DFT results

[r2SCAN meta-GGA] NiRh2Si [Fm-3m, #225]: calculated Eg = 0.00 eV
[HSE06 hybrid DFT] Yb(CO3)(OH) [P212121]: calculated Eg = 4.48 eV
[HSE06 hybrid DFT] O7P2RbV [P21/c, #14]: calculated Eg = 3.20 eV
[HSE06 hybrid DFT] Cl2ErI [C2/m, #12] (remark: 4f levels left out): calculated Eg = 4.51 eV
[HSE06 hybrid DFT] BaO3U [Imma, #74]: calculated Eg = 2.69 eV
[HSE06 hybrid DFT] KAgPuTeSe2 [P21/m]: calculated Eg = 0.00 eV
[HSE06 hybrid DFT] F4InPb [P-1, #2]: calculated Eg = 3.72 eV
[HSE06 hybrid DFT] Fe2Se4V [Cm, #8]: calculated Eg = 0.00 eV